DFT results

| crystal | symmetry | case | theory | remark | result |
|---|---|---|---|---|---|
| VZn3Ga3 | R-3m | - | PBEsol | - | elastic constant C33 187.1 GPa; elastic constant C44 53.22 GPa; Poisson's ratio (Hill average) 0.246; longitudinal speed of sound in a polycrystal 5.213 km/s; transverse speed of sound in a polycrystal 3.025 km/s; elastic Debye temperature 402.2 K |
| Ba2Ru7O18 | P-1 | substitutional Mn impurity at the Ru site (site 3 of 4), 1 out of 7 | r²SCAN | doubtful | spin polarisation near the Fermi level -30.82 %; net spin moment of the cell 7.051 μB; largest spin moment on one atom 2.535 μB |
| Y4AsTe3(100) surface | I4/mmm | 15.0 Å thick | PBEsol | - | density of states within about 0.2 eV of the Fermi level 0.448 states/eV per atom |
| La4YSe5 | I4/m | - | PBEsol | - | lowest optical phonon at the zone centre (negative if imaginary) 64.11 cm⁻¹ |
| VW | P4/nmm | - | r²SCAN | - | volume 14.5 Å³ per atom |
| Ti2Se3(10-11) surface | R-3c | 7.8 Å thick | PBEsol | - | ionization potential 4.83 eV |
| Au6GeBi2(0001) surface | P-3m1 | 17.4 Å thick | PBEsol | - | mean distance to the nearest neighbour 2.701 Å; distance between the film's outermost nuclei 15.89 Å; shortest distance between two atoms 2.555 Å |
| Mn2RhGa | F-43m | neutral vacancy on the Rh sublattice, supercell size: 32 atoms | r²SCAN | not the ground state | density of states within about 0.4 eV of the Fermi level 0.435 states/eV per atom; spin polarisation near the Fermi level -10.43 %; net spin moment of the cell 62.41 μB; largest spin moment on one atom 3.920 μB |
| HfAu2 | I4/mmm | neutral vacancy on the Au sublattice, hafnium-rich, 27 atoms/cell | PBEsol | - | defect formation energy 0.75 eV |
| Fe8S4TeSe3 | I4mm | - | rev-vdW-DF2 | - | energy of formation -0.42 eV per atom |
| Pb2SeTe | Pmn21 | - | SevenNet-l3i5 (machine-learned potential) | - | volume 32.9 Å³ per atom |
| CsNa2TaS4(100) surface | I-42m | 10.8 Å thick | r2SCAN+SOC | doubtful: it includes the strain energy of another functional's geometry | surface energy 0.27 J/m² |